At the DFT (LDA) level, monoclinic AlGaO3 (C2/m) shows a volume of 10.0 Å³ per atom.